Crystal	Symmetry	Theory	Remark	Result
monoclinic In2Al2As3Sb	Pm	DFT (r2SCAN)	-	calculated electronic band gap 0.32 eV
trigonal Zn2SeTe	P3m1	WC	doubtful: it includes the strain energy of another functional's geometry	E_f -0.50 eV atom⁻¹